{"formula": "Ni₃Mn₄Sb₄", "sg": "P4̄3m", "xc": "r2SCAN", "maximum on-site magnetic moment [μB]": 3.97, "μ_0M_s [T]": 0.95, "magnitude of the spin polarization at the Fermi level [%]": 53, "E(lowest non-FM order) − E(FM) [meV per magnetic atom]": 97}
{"formula": "Mn₂Ba₂AsP₃", "sg": "Imm2", "xc": "r2SCAN", "maximum on-site magnetic moment [μB]": 3.75, "μ_0M_s [T]": 0.00, "E(lowest non-FM order) − E(FM) [meV per magnetic atom]": -535}
{"formula": "CoMn₂Li₃P₃", "sg": "P4/nmm", "xc": "r2SCAN", "maximum on-site magnetic moment [μB]": 3.74, "μ_0M_s [T]": 0.05, "magnitude of the spin polarization at the Fermi level [%]": 34, "E(lowest non-FM order) − E(FM) [meV per magnetic atom]": -385.3}
{"formula": "CoB2O4", "sg": "Imm2", "xc": "r2SCAN", "maximum on-site magnetic moment [μB]": 2.53, "μ_0M_s [T]": 0.00, "E(lowest non-FM order) − E(FM) [meV per magnetic atom]": -35.1}
{"formula": "Ni₉Fe₈La₂", "sg": "R3̄m", "xc": "r2SCAN", "maximum on-site magnetic moment [μB]": 2.95, "μ_0M_s [T]": 1.23, "magnitude of the spin polarization at the Fermi level [%]": 50, "E(lowest non-FM order) − E(FM) [meV per magnetic atom]": 71.9}
{"formula": "Mn₃Ca₇F₂₀", "sg": "R3̄m", "xc": "r²SCAN+U", "maximum on-site magnetic moment [μB]": 4.32, "μ_0M_s [T]": 0.00, "E(lowest non-FM order) − E(FM) [meV per magnetic atom]": -4}
{"formula": "KPt(PO4)2", "sg": "C2/m", "xc": "r2SCAN", "remark": "the magnetic order is undecided", "maximum on-site magnetic moment [μB]": 0.17, "μ_0M_s [T]": 0.00, "magnitude of the spin polarization at the Fermi level [%]": 0.0, "E(lowest non-FM order) − E(FM) [meV per magnetic atom]": -1}
{"formula": "TiFeF₆", "sg": "P1̄", "xc": "r²SCAN+U", "maximum on-site magnetic moment [μB]": 3.48, "μ_0M_s [T]": 0.00, "E(lowest non-FM order) − E(FM) [meV per magnetic atom]": -1}
{"formula": "Hf₃Gd₂O₉", "sg": "P1", "xc": "PBE", "maximum on-site magnetic moment [μB]": 6.77, "μ_0M_s [T]": 0.00, "E(lowest non-FM order) − E(FM) [meV per magnetic atom]": -3}
{"formula": "FeCuK₂I₆", "sg": "P2₁/c", "xc": "r²SCAN+rVV10", "maximum on-site magnetic moment [μB]": 3.75, "μ_0M_s [T]": 0.00, "E(lowest non-FM order) − E(FM) [meV per magnetic atom]": -78.5}
{"formula": "Fe₂Li₃O₅", "sg": "C2/m", "xc": "r²SCAN+U", "maximum on-site magnetic moment [μB]": 3.94, "μ_0M_s [T]": 0.13, "E(lowest non-FM order) − E(FM) [meV per magnetic atom]": -35}
{"formula": "FeLi₃K₂O₄", "sg": "P2₁/c", "xc": "r2SCAN", "maximum on-site magnetic moment [μB]": 3.60, "μ_0M_s [T]": 0.00, "E(lowest non-FM order) − E(FM) [meV per magnetic atom]": -4}
{"formula": "perovskite NiNdO₃", "sg": "Pnma", "measured": "ordered moment 0.8 μB (perovskite, for Nd, 0.2 K, small-moment Nd site)", "xc": "PBE", "remark": "4f moments left out", "maximum on-site magnetic moment [μB]": 0.64, "μ_0M_s [T]": 0.17, "magnitude of the spin polarization at the Fermi level [%]": 27, "E(lowest non-FM order) − E(FM) [meV per magnetic atom]": 4}
{"formula": "CoK₃O₄", "sg": "Pnma", "xc": "r²SCAN+U", "maximum on-site magnetic moment [μB]": 2.34, "μ_0M_s [T]": 0.00, "E(lowest non-FM order) − E(FM) [meV per magnetic atom]": -3}
{"formula": "Sr3MnFeO7", "sg": "I4mm", "xc": "r2SCAN", "remark": "the magnetic order is undecided", "maximum on-site magnetic moment [μB]": 3.07, "μ_0M_s [T]": 0.00, "magnitude of the spin polarization at the Fermi level [%]": 0.0, "E(lowest non-FM order) − E(FM) [meV per magnetic atom]": -5}
{"formula": "RuCrCl₆", "sg": "P2/c", "xc": "r²SCAN+U", "remark": "the magnetic order is undecided", "maximum on-site magnetic moment [μB]": 2.75, "μ_0M_s [T]": 0.00, "E(lowest non-FM order) − E(FM) [meV per magnetic atom]": 0.0}
{"formula": "MnLiF₃", "sg": "P1", "xc": "r2SCAN", "remark": "the magnetic order is undecided", "maximum on-site magnetic moment [μB]": 4.19, "μ_0M_s [T]": 0.00, "E(lowest non-FM order) − E(FM) [meV per magnetic atom]": -13}
{"formula": "FeRuZnSi", "sg": "I-4m2", "xc": "r2SCAN", "maximum on-site magnetic moment [μB]": 2.51, "μ_0M_s [T]": 0.00, "magnitude of the spin polarization at the Fermi level [%]": 0.0, "E(lowest non-FM order) − E(FM) [meV per magnetic atom]": -103.1}
{"formula": "Li5GdBi3", "sg": "R-3m", "xc": "PBE", "maximum on-site magnetic moment [μB]": 6.94, "μ_0M_s [T]": 0.38, "magnitude of the spin polarization at the Fermi level [%]": 2, "E(lowest non-FM order) − E(FM) [meV per magnetic atom]": 1}
{"formula": "Fe₂SrS₄", "sg": "I4/m", "xc": "r2SCAN", "maximum on-site magnetic moment [μB]": 3.22, "μ_0M_s [T]": 0.00}
{"formula": "Li4Ni3NbO8", "sg": "R-3m", "xc": "r2SCAN", "remark": "the magnetic order is undecided", "maximum on-site magnetic moment [μB]": 1.39, "μ_0M_s [T]": 0.41, "magnitude of the spin polarization at the Fermi level [%]": 100, "E(lowest non-FM order) − E(FM) [meV per magnetic atom]": 0.0}
{"formula": "PtRbF₃", "sg": "Pm3̄m", "xc": "r2SCAN", "maximum on-site magnetic moment [μB]": 1.06, "μ_0M_s [T]": 0.00, "E(lowest non-FM order) − E(FM) [meV per magnetic atom]": -247}
{"formula": "Fe₃BaGe₅", "sg": "P6/mmm", "xc": "r2SCAN", "remark": "the magnetic order is undecided", "maximum on-site magnetic moment [μB]": 2.55, "μ_0M_s [T]": 0.48, "magnitude of the spin polarization at the Fermi level [%]": 15, "E(lowest non-FM order) − E(FM) [meV per magnetic atom]": 1.7}
{"formula": "CoFeF4", "sg": "I41md", "xc": "r²SCAN+U", "maximum on-site magnetic moment [μB]": 3.45, "μ_0M_s [T]": 0.00, "E(lowest non-FM order) − E(FM) [meV per magnetic atom]": -17}
{"formula": "SrFeO₄B", "sg": "P6̄", "xc": "r2SCAN", "maximum on-site magnetic moment [μB]": 3.72, "μ_0M_s [T]": 0.00, "E(lowest non-FM order) − E(FM) [meV per magnetic atom]": -173}
{"formula": "Cu₃Gd₃Sb₄", "sg": "I4̄3d", "xc": "r²SCAN+rVV10", "maximum on-site magnetic moment [μB]": 7.06, "μ_0M_s [T]": 0.37, "E(lowest non-FM order) − E(FM) [meV per magnetic atom]": -8}
{"formula": "CoTa₂B₂", "sg": "P4/mbm", "xc": "PBE", "maximum on-site magnetic moment [μB]": 1.12, "μ_0M_s [T]": 0.00, "magnitude of the spin polarization at the Fermi level [%]": 0.0, "E(lowest non-FM order) − E(FM) [meV per magnetic atom]": -13}
{"formula": "CeOCl", "sg": "P4/nmm", "xc": "r2SCAN", "maximum on-site magnetic moment [μB]": 0.94}
{"formula": "ThV2Ge2", "sg": "I4/mmm", "xc": "r2SCAN", "maximum on-site magnetic moment [μB]": 1.54, "μ_0M_s [T]": 0.00, "magnitude of the spin polarization at the Fermi level [%]": 0.0, "E(lowest non-FM order) − E(FM) [meV per magnetic atom]": -62.2}
{"formula": "Na5Cu4O9", "sg": "P-1", "xc": "r2SCAN", "remark": "the magnetic order is undecided", "maximum on-site magnetic moment [μB]": 0.59, "μ_0M_s [T]": 0.18, "E(lowest non-FM order) − E(FM) [meV per magnetic atom]": 0.0}
{"formula": "CoGeN2", "sg": "Pna21", "xc": "r2SCAN", "maximum on-site magnetic moment [μB]": 2.26, "μ_0M_s [T]": 0.00, "E(lowest non-FM order) − E(FM) [meV per magnetic atom]": -113}
{"formula": "Ni₁₆Mn₇Si₆", "sg": "Fm3̄m", "xc": "r²SCAN+rVV10", "remark": "the magnetic order is undecided", "maximum on-site magnetic moment [μB]": 3.87, "μ_0M_s [T]": 1.07, "magnitude of the spin polarization at the Fermi level [%]": 5}